formula, symmetry, system, functional, calculated bandgap energy [eV]
arsenic triselenide, -, ultrathin sheet, DFT-PBE, 0.68
indium monoselenide, -, ultrathin sheet, revPBE, 1.78
Hg2TeS, P4/mmm, at 1 GPa, DFT-PBE, 0.00
Al2PAs, "R3m, no. 160", at 8 GPa, HSE06@PBE, 1.93